DFT results

ordered Hf$_{0.5}$Ti$_{0.5}$S$_{2}$ [#10], electron transport | r2SCAN + spin-orbit coupling (remark: The undoped crystal's own electrons and holes change the coefficient by 10 μV/K or more up to 10¹⁹ per cm³ at 600 K and up to 10²⁰ at 900 K, and the second set's often at heavier doping and lower temperature too. Those values, of which some even have their sign reversed, hang on the gap, and on giving electrons and holes the same relaxation time. r2SCAN usually makes a gap too narrow. HSE06 gives these bands a gap of 1.08 eV) | peak relaxation-time-normalized power factor at 300 K with S at least 100 μV K⁻¹ in absolute value 19 ×10¹⁰ W/(m K² s)